compound & space group & method & result \\
\hline
LiHfIrSn & F-43m & PBEsol & heat of formation -0.8 eV atom⁻¹ \\
Ti2BiSb3 & Fmm2 & LDA & density of electronic states g(E) within roughly 0.4 eV on either side of the Fermi level 0.458 states/eV per atom \\